Q: What does DFT-PBE give for Pt3CoGe4 (#6) (+1.5% biaxial strain parallel to (001))?
A: The strain energy per atom is 4.789 meV/atom and the mean in-plane stress (negative in compression) is 3.306 GPa.